First-principles data

Calculations on the reaction O-H* + Ir(MeCp)(chd) → O-Ir(chd)* + MeCpH (first ligand exchange; chd = 1,3-cyclohexadiene) on alpha-cristobalite SiO2 (101) surface, single silanol coverage 4.9 /nm² (slab model with a 1.63 nm² lateral cell) with HSE06-D3(BJ)//r²SCAN+rVV10 (remark: not checked against measurements) yield a pre-reaction adsorption energy, negative when bound of -1.01 eV, an energy change on going from the separated reactants to the separated products of 1.57 eV, a ΔE_rxn from the separated reactants to the separated products, at the most favourable site found of 1.18 eV, a pre-desorption reaction energy, from separated reactants to adsorbed products of 0.15 eV and an energy of desorption of the gaseous product of 1.42 eV. Calculations on the etch step (*Si)2SiF2 + HF(g) → (*Si)SiF3 + *SiH (HF breaking the Si-Si back bond; once the site has reacted with 1 HF) on Si(111):H with one H per top Si (periodic surface cell, 1.15 nm² in area) with RPBE//r²SCAN+rVV10 (remark: not checked against measurements) yield a binding energy of the reactant on the surface before reaction (negative if bound) of -0.07 eV and an energy change from the separated reactants to the product of -0.73 eV.